First-principles data

According to transition-state theory on rev-vdW-DF2//r2SCAN+rVV10, the reaction GeH4(g) → GeH3* + H* (dissociative adsorption) at the two atoms of one dimer (bare Si and bare Si) on clean Si(001)-2×1 (2.36 nm² cell) (remark: r2SCAN+rVV10 missed its lab check on barriers) has a lg(k/s⁻¹), adsorbed state → TS, at 800 °C of 10.6 and a lg(k/s⁻¹), adsorbed state → TS, at 1000 °C of 10.8.
According to transition-state theory on r2SCAN+rVV10, the etch step (*O)3Si(OH) + HF(g) + NH3(g) → (*O)2SiF(OH) + *OH + NH3(g) (HF breaking the Si-O back bond, with NH3 as the proton's relay) on α-quartz SiO2(10-10) with 7.6 vicinal silanols per nm² (1.31 nm² cell) (remark: this method missed its lab check on barriers; the products lie above the transition state) has a log₁₀[k(25 °C)/s⁻¹] for reaction from the adsorbed complex of -10.8, a log₁₀[k(250 °C)/s⁻¹] for reaction from the adsorbed complex of -1.0 and a log₁₀[k(600 °C)/s⁻¹] for reaction from the adsorbed complex of 4.2.
At the transition-state theory on HSE06-D3(BJ)//r2SCAN+rVV10 with a ωB97M-V cluster correction level, the reaction Br* + H* → HBr(g) (recombinative desorption) at two neighbouring rebonded atoms at a step's foot (Si-Br and Ge-H) on Si(001)-(2×1):Cl surface with SB steps of the rebonded type, bare only at the reaction site (4.73 nm² cell) (remark: r2SCAN+rVV10 missed its lab check on barriers; the products lie above the transition state; the saddle may be that of another motion) shows a log10[k(400 °C)/s⁻¹] of -4.0, a log10[k(600 °C)/s⁻¹] of 0.1, a log10[k(800 °C)/s⁻¹] of 2.7 and a log10[k(1000 °C)/s⁻¹] of 4.5.
According to transition-state theory on r2SCAN+rVV10, the reaction Ru(chd)(CO)3 → Ru(chd)(CO)2* + CO (neutral ligand's displacement; chd = 1,3-cyclohexadiene) on β-Si3N4(0001) with 6.0 NH2 and 6.0 NH per nm² (1.50 nm² cell) (remark: not checked against measurements; a lower path may exist) has a lg(k/s⁻¹), adsorbed state → TS, at 100 °C of -7.4, a lg(k/s⁻¹), adsorbed state → TS, at 200 °C of -3.0, a lg(k/s⁻¹), adsorbed state → TS, at 300 °C of -0.1 and a lg(k/s⁻¹), adsorbed state → TS, at 400 °C of 1.9.